First-principles data

[DFT (r2SCAN)] γ-SrRh₂As₂(101), 11.4 Å thick film: surface energy = 0.86 J/m²
[HISS] ZnInNO(100) (Pca2₁), 11.7 Å thick film (remark: doubtful: it includes the strain energy of another functional's geometry): surface energy = 1.27 J/m²